Computed values

* tetragonal Ti₆MoWCo₄ [No. 139]: SCAN (remark: doubtful: it includes the strain energy of another functional's geometry) energy relative to the composition-weighted average of Ti₃WCo₂ and Ti₃MoCo₂ in their P4/mmm forms 0.456 meV atom⁻¹